{"formula": "PrScO3 (001) covered by ScAlN2 (010) [wurtzite (10-10)]", "xc": "r2SCAN+rVV10 with HSE06 band edges", "remark": "4f levels left out", "valence band offset of the film with respect to the substrate [eV]": 2.23, "conduction band offset of the film with respect to the substrate [eV]": 0.38}
{"formula": "PdTe2 (0001) grown on Bi4Ge3O12 (110)", "xc": "r2SCAN+rVV10", "remark": "this method failed a lab check: work of separation", "ideal work of separation [J m⁻²]": 0.33}